{"compound": "stannite Cu2ZnGeS4", "space_group": "I-42m", "system": "Ru substituting for Cu, 1 in 8", "method": "PBE0", "calculated largest energy gap near the Fermi level [eV]": 1.771, "calculated energy separation between the highest filled and lowest empty states [eV]": 1.771, "net μ_spin per cell [Bohr magnetons]": 3, "maximum local spin moment [Bohr magnetons]": 1.902, "expt.": "undoped Cu2ZnGeS4 (stannite, I-42m): band gap 2.25 eV (300 K, direct)"}
{"compound": "trigonal CuSnSb", "space_group": "P3m1", "system": "(11-20) surface plane, 10.1 Å thick", "method": "mTASK", "DOS within ~0.2 eV of EF [states/eV per atom]": 0.325}